First-principles data

## Mg2PtGa (F-43m, cubic)
r2SCAN meta-GGA results
volume: 16.0 Å³ per atom

## MgBe4Te4S (P3m1)
r2SCAN+rVV10 results
volume: 22.5 Å³ per atom